Ba2ZnCuP2 in P-6m2 by HSE06 hybrid DFT -> density of states within about 0.2 eV of the Fermi level 0.301 states/eV per atom, spin polarisation near the Fermi level 11.07 %, shear modulus (Hill average) 39.33 GPa, Young's modulus (Hill average) 95.60 GPa, elastic constant C11 116.7 GPa, elastic constant C12 31.90 GPa
GeO4Ti in I-4m2, tetragonal, under biaxial strain of -1.2% in the (001) plane by rev-vdW-DF2 -> volume 11.2 Å³ per atom
TiAl3-type Ni3Ta by RPA@r2SCAN -> formation energy -0.31 eV per atom
AgCdLaP2 in P3m1, trigonal by HSE06 hybrid DFT -> electron effective mass 0.39 electron masses
F6ThTl2 in P-62m, hexagonal by DFT (PBEsol) -> volume 17.2 Å³ per atom
Zn2Zr in P-62m, hexagonal by r2SCAN+SOC (remark: doubtful: the average over energy may be far from the value at the Fermi level itself, and can even change the other way) -> density of states within about 0.2 eV of the Fermi level 0.315 states/eV per atom
BaLi2Se2 in P-3m1, trigonal by r2SCAN+D3(BJ) -> hole mass (harmonic mean over directions) 0.578 m_e
Ag2B in P63/mmc, hexagonal by r2SCAN meta-GGA -> resistivity times mean free path, ρλ (along c) 8.761 10⁻¹⁶ Ω m²